Calculated properties

cubic antiperovskite Na3OCl / HSE06 / theoretical least direct gap: 3.58 eV / theoretical band gap with spin-orbit coupling: 3.57 eV
Rb6IF12 (R-3, No. 148) / r2SCAN / theoretical least direct gap: 0.07 eV / theoretical band gap with spin-orbit coupling: 0.07 eV